{"compound": "Mg_Ru in a-Ru50Ta50", "system": "mean over sites", "method": "PBEsol on r2SCAN geometries", "remark": "not checked against measurements; a learned potential made the glass; only 1 site gave a value; sites were chosen for an easy hop of the host's atom", "vacancy binding energy, E_b, with a neighbouring Ru vacancy (positive if attractive) [eV]": 0.08, "energy barrier for hopping into an adjacent Ru vacancy [eV]": 0.48}
{"compound": "Ir adatom on bare TaC(100)", "system": "unreacted with the surface", "method": "RPBE", "remark": "the same calculation in r2SCAN+rVV10 missed its lab check", "energy required to remove the adatom from the surface to vacuum as a free atom [eV]": 4.99}
{"compound": "bixbyite diindium trioxide", "space_group": "Ia-3, No. 206", "system": "Mg_In, C2-symmetric In site, charge -1", "method": "PBEsol", "on-site spring constant k_min of magnesium in the most compliant direction [eV/Å²]": 6.2, "intermediate principal value of the onsite force-constant tensor Φ_ii of the magnesium atom [eV/Å²]": 7.8, "on-site spring constant k_max of magnesium in the direction of greatest stiffness [eV/Å²]": 8.4}
{"compound": "AlMe2(OiPr) adsorbed on a free monolayer of MoS2, with one top S in 16 missing", "system": "coverage 0.72 per nm², intact", "method": "r2SCAN+rVV10", "substrate deformation energy E_def,sub [eV]": 0.00, "deformation energy of the adsorbate [eV]": 0.12, "interaction term of the adsorption energy, with adsorbate and surface in their deformed geometries [eV]": -0.89, "nonlocal dispersion contribution to the adsorption energy [eV]": -0.50}
{"compound": "zinc-blende phase of Zn0.67Mg0.33O in which sodium substitution for 4.17% of the cations is compensated by vacancies on 2.08% of the oxygen sublattice", "system": "stress-free, one quasi-random Zn30Mg16Na2O47 cell", "method": "PBEsol", "remark": "not checked against measurements", "a-axis lattice parameter [Å]": 4.577}
{"compound": "1L-In2S3 (α-In2Se3 type)", "system": "uniform polarization reversal at fixed lattice", "method": "PBEsol", "remark": "not checked against measurements", "switching barrier [meV per 5-atom cell]": 29.70}
{"compound": "gas-phase dissociation SiCpF⁻ (rearranged) → SiF⁻ + Cp", "method": "ωB97M-V//ωB97X-D3(BJ)", "remark": "not checked against measurements; the ion is at best metastable", "reaction energy for dissociation at 0 K [eV]": 2.58}
{"compound": "magnesium-doped Hf0.5Zr0.5O2, monoclinic P21/c polymorph, 3.12% cation-site substitution, 1.56% of O sites vacant as compensation", "system": "clamped to the polar phase's (111) plane at -1% biaxial strain, in its own lowest orientation, one quasi-random Zr16Hf15MgO63 cell", "method": "HSE06 on r2SCAN+rVV10 geometries", "remark": "not checked against measurements; the monoclinic phase is strongly distorted", "theoretical bandgap (counting any defect levels) [eV]": 5.50}
{"compound": "polar orthorhombic (Pca21) HfO2", "system": "(011) film at +1% biaxial strain, uniform polarization reversal with oxygen crossing the cation planes, through Pbcm", "method": "PBEsol", "remark": "the same calculation in r2SCAN+rVV10 missed its lab check; real films switch at far lower fields", "intrinsic coercive field from the maximum slope of the switching path, forward [MV/cm]": 17.6, "intrinsic coercive field for backward switching, from the steepest slope of the energy path [MV/cm]": 17.6}
{"compound": "amorphous In-Ga-Zn oxide (In:Ga:Zn = 1:2:1)", "system": "O atom (of a hydroxyl; neighbours Zn at 1.91 Å (which has 5 O), Ga at 2.02 Å (5 O); H at 0.967 Å; 0.97 Å from the defect) at interstitial H (charge -1; as a hydroxyl; nearest metals Zn at 2.3 Å, Ga at 2.4 Å, Zn at 2.9 Å, In at 2.9 Å and Ga at 3.0 Å)", "method": "LAK on r2SCAN geometries", "remark": "such values missed their lab check; a learned potential made the glass; metals trap two of the electrons, and in HSE06 such forms are almost never as stable as charge +1; includes a lasting rearrangement of the glass", "C_Q (e²qQ/h) of ¹⁷O [MHz]": -7.56, "asymmetry η_Q of the quadrupole coupling tensor": 0.51}
{"compound": "WSi2", "system": "(3 2 -1) surface, C11b structure, unreconstructed, vicinal to (110), second lowest-energy edge termination in PBEsol at midway chemical potentials, whose least coordinated atom is Si with 5 neighbours, with 1 more Si atom per period than the crystal and its terraces would have", "method": "LDA on rescaled PBEsol geometries", "remark": "not checked against measurements", "specific surface energy (chemical potentials midway between the pure elements' limits) [J/m²]": 2.73}
{"compound": "NbBr5", "space_group": "Pnma", "method": "rev-vdW-DF2", "energy of a P-1 polymorph relative to this structure [eV atom⁻¹]": 0.001}
{"compound": "interstitial N in a stack of monoclinic HfO2(001) between TaN(001) electrodes", "system": "2.2 Å from the electrode's outer plane at interface 1, 7.5×10¹³ per cm²", "method": "HSE06", "remark": "one site in one model; includes another atom's leaving its site", "Bader electrons gained by the electrode from the defect": -0.17, "Q_Bader(N) [e]": -1.71}
{"compound": "the aqueous cleavage of the Si-C bond of Si(OH)3-C≡CH (a cluster model of a low-k film, as made or after a plasma) by acid hydrolysis with H3O⁺", "system": "3 further explicit waters, etchant at 1 mol/L, associative path", "method": "DLPNO-CCSD(T)/CBS//B3LYP-D4 plus ωB97M-V/SMD solvation", "remark": "this method missed its lab check; probably too high, as the hydronium must stay beside the bond", "effective activation Gibbs energy at 25 °C (maximum rise above the lowest preceding minimum, reactants included) [kJ/mol]": 161.9, "base-10 logarithm of the per-bond Eyring rate in s⁻¹ at 25 °C and an etchant concentration of 1 mol L⁻¹": -15.6}
{"compound": "gaseous RhI3⁺", "system": "doublet, rearranged, cation of: rhodium triiodide", "method": "ωB97X-D3(BJ)", "remark": "a ground state's spin is unsure", "harmonic frequency 1 of 6 (lowest to highest) [1/cm]": 67, "harmonic frequency 2 of 6 (lowest to highest) [1/cm]": 94, "harmonic frequency 3 of 6 (lowest to highest) [1/cm]": 102, "harmonic frequency 4 of 6 (lowest to highest) [1/cm]": 167, "harmonic frequency 5 of 6 (lowest to highest) [1/cm]": 227, "harmonic frequency 6 of 6 (lowest to highest) [1/cm]": 295}
{"compound": "carbon (C)", "space_group": "Fd-3m, No. 227", "system": "C primary knock-on atom (PKA), bonded to 4 C, 184-atom cell at 0 K, kicked about 3° off [111], 3° from pointing at a bonded neighbour, on a line that passes 0.1 Å from the C atom 1.5 Å ahead", "method": "r2SCAN molecular dynamics", "remark": "not checked against measurements; from the kinematics of one head-on collision with a free atom", "minimum xenon ion kinetic energy to reach the recoil threshold for any stable defect [eV]": 111, "minimum incident electron energy to transfer the threshold displacement energy (any surviving defect) [keV]": 162}
{"compound": "adsorbate-free Ru(0001) against non-crystalline Si3N4 with 4.3 NH2 and 4.3 NH per square nanometre", "system": "initial uptake of bis(ethylcyclopentadienyl)ruthenium after the inhibitor butanoic acid (100 Pa; a layer with a one-molecule gap in each cell wherever it stays), precursor at 10 Pa", "method": "transition-state theory on r2SCAN+rVV10 (no better than guessing on published processes)", "remark": "this method missed its lab check on sticking probabilities; first steps on ideal surfaces, not a film's selectivity; one patch of a glass that a learned potential made; the slab has a lower form; this approach missed its lab check on selectivity; uptake on Ru(0001) is rough; uptake on Si3N4 may be too high", "log10 of the uptake rate ratio of Ru(0001) to Si3N4 at 150 °C": 22.2, "log10 of the uptake rate ratio of Ru(0001) to Si3N4 at 250 °C": 17.9}
{"compound": "H interstitial near the interface between HfO2/SiO2 and Si0.75Ge0.25(001) strained to Si", "system": "1.0 Å into the Si0.75Ge0.25 from interface 1, the upper (001) face of Si0.75Ge0.25 against SiO2, bonded to 2 Si at charge +1, bonded to 1 Si at charge -1", "method": "HSE06", "remark": "one site in one model; its depth differs with its charge", "net spin magnetic moment in charge state -1 [μB]": 0.00, "length of the shortest bond formed by the H atom, with Si, charge state -1 [Å]": 1.499, "partial charge of the hydrogen atom from intrinsic atomic orbitals, charge state -1 [e]": -0.19}
{"compound": "gas-phase dissociative ionization e⁻ + Hdmap → (CH3)2NCH2CHCH3 + OH⁺ + 2 e⁻", "system": "parent molecule: 1-dimethylamino-2-propanol", "method": "B2GP-PLYP-D3(BJ)//ωB97X-D3(BJ)", "remark": "this method's mean absolute error is over its lab check's limit", "thermochemical onset at 0 K [eV]": 16.96}
{"compound": "reaction SiCH2CHCH2* → CH2CHCH2* + Si* on Si-terminated PtSi(011) (axes b < a < c)", "method": "RPBE//rev-vdW-DF2", "remark": "not checked against measurements", "energy of reaction with all species adsorbed separately [eV]": 0.25}
{"compound": "elementary step acac* → CH3CCHC(CH3)O* + O* on the (110) surface of molybdenum", "system": "acac: acetylacetonate", "method": "RPBE//rev-vdW-DF2", "transition-state energy relative to the adsorbed reactant [eV]": 0.46}
{"compound": "anatase (titanium(IV) oxide)", "system": "Hf_Ti, in the growth that favours it most, with chemical potentials relative to the elements of -3.43 eV for Hf and -2.02 eV for Ti", "method": "r2SCAN with HSE06 band edges", "remark": "not checked against measurements", "formation energy in the 0 charge state with the Fermi level at the valence band maximum [eV]": 0.43, "defect formation energy at mid-gap [eV]": 0.43}
{"compound": "wurtzite beryllium monoxide", "system": "P_Be, charge +3", "method": "r²SCAN", "on-site spring constant k_min of phosphorus in the most compliant direction [eV/Å²]": 59.9, "intermediate principal value of the onsite force-constant tensor Φ_ii of the phosphorus atom [eV/Å²]": 64.7, "on-site spring constant k_max of phosphorus in the direction of greatest stiffness [eV/Å²]": 64.7}
{"compound": "a-SiO2 with an OH site density of 4.1 sites/nm²", "system": "reaction O-H* + Ru(dmbd)(CO)3 → O-Ru(CO)3(dmbd·H)* (Ru(dmbd)(CO)3 = tricarbonyl(2,3-dimethylbutadiene)ruthenium) at a full inhibitor layer of bis(dimethylamino)dimethylsilane (bound by SiMe2(NMe2)2 + H* → SiC4H12N* + C2H7N; 2.1 per nm²), 1.45 nm² cell, gas at 10 Pa", "method": "transition-state theory on optB88-vdW//r2SCAN+rVV10", "remark": "not checked against measurements; one patch of a glass that a learned potential made; the slab has a lower form; with estimated vibrations", "log10 of the forward rate constant from the adsorbed state (s⁻¹) at 250 °C": -15.3}
{"compound": "Rh/Ir(100) (single adatom)", "method": "RPBE", "remark": "the same calculation in r2SCAN+rVV10 missed its lab check on barriers", "lowest hopping diffusion barrier [eV]": 0.950, "surface exchange barrier [eV]": 0.984}
{"compound": "wurtzite AlN doped with 25% Y on the cation sites", "system": "stress-free, one quasi-random Al36Y12N48 cell, uniform polarization reversal through the layered hexagonal structure", "method": "LDA", "c-axis spontaneous polarization, half the polarization change on switching [μC cm⁻²]": 112.5}
{"compound": "aqueous-phase deprotonation [Al(OH)(H2O)5]²⁺ → [Al(OH)2(H2O)3]⁺ + H⁺ + H2O", "method": "PBE0-D3(BJ)/SMD//B3LYP-D4 with no outer waters and a literature proton hydration energy", "remark": "the same calculation in ωB97M-V/SMD missed its lab check; the method's mean absolute error on like measurements is 4.1 log units", "ionisation constant pKa at 25 °C": 1.1}
{"compound": "ordered Hf0.5Zr0.5O2", "space_group": "Pc, No. 7", "system": "nearest-neighbor F_O–H_i pair, polar orthorhombic phase, Hf and Zr in alternate (001) planes, charge -1, spin 1/2, on the O site with 1 Hf and 2 Zr at a mean 2.11 Å, about C1 symmetry, nucleus: F with 2 Hf at 2.08 to 2.68 Å, 1 H at 2.10 Å, 2 Zr at 2.15 to 2.50 Å and 1 O at 2.38 Å, part of the defect, 2.15 Å from the atom with the most spin", "method": "r2SCAN on HSE06 geometries", "remark": "this charge is never the stable one", "net unpaired spin inside the atomic Voronoi polyhedron [electrons]": 0.040}
{"compound": "cubic Y2O3", "space_group": "Ia-3", "system": "vacancy of O, charge -1, spin 1/2, about C1 symmetry, nucleus: Y with 5 O at 2.23 to 2.33 Å, 3.55 Å from the atom with the most spin", "method": "r2SCAN on HSE06 geometries", "remark": "hardly checked against measurements for such a metal; the orbital term is left out, and may be large; the isotropic part lacks core polarization", "A_iso(⁸⁹Y) [MHz]": 19.0, "anisotropic ⁸⁹Y hyperfine parameter b (A∥ = a + 2b) [MHz]": 2.19}
{"compound": "amorphous In-Ga-Zn oxide (In:Ga:Zn = 2:1:1)", "system": "Ga atom (bonded to 4 O; 3.14 Å from the defect) at interstitial H (charge +1; as a hydroxyl; nearest metals Zn at 2.4 Å, Ga at 2.5 Å, In at 2.7 Å, Zn at 2.8 Å and Ga at 3.1 Å)", "method": "HSE06 on r2SCAN geometries", "remark": "such values missed their lab check; a learned potential made the glass; the sign means little, as η is near 1", "⁷¹Ga C_Q [MHz]": -19.8}
{"compound": "CCHCHCCCH2CH2CO* → CCH2CH2CO* + CCHCHC* on Ru(0001)", "method": "rev-vdW-DF2", "r‡(C–C), breaking bond [Å]": 2.00, "magnitude of the TS imaginary frequency with the slab atoms held fixed [1/cm]": 303, "net Bader charge of the adsorbate at the transition state [e]": -1.56, "ZPVE correction to the forward barrier height [eV]": -0.03}
{"compound": "silicon oxycarbide (amorphous, 9 at% C, 0 at% H, model formula Si42C10O64)", "system": "reaction Si-C + H2 → Si-H + H-C of one molecule with one Si-C bond, at one 1.98 Å bond picked for a low transition state and for a low product, with the attacked Si bonded to 3 O and 1 C, and the leaving C to 4 Si at angles of 108°, 108° and 120° to the bond, before the molecule comes", "method": "r2SCAN+rVV10", "remark": "the glass is a bond-switching model", "atoms-in-molecules (AIM) charge on the Si undergoing attack [e]": 3.09, "leaving C Bader charge [e]": -2.77}